At the PET-OMAD-S (machine-learned potential) level, full-Heusler GaNi2Zr shows a lowest optical-branch frequency at the BZ center (negative for an imaginary mode) of 102.1 cm⁻¹.
At the GGA-PBEsol level, Pb2SnS2Se (space group I4/mmm) (+0.75% biaxial strain in the (001) plane) shows a lowest optical-branch frequency at the BZ center (negative for an imaginary mode) of 24.01 cm⁻¹.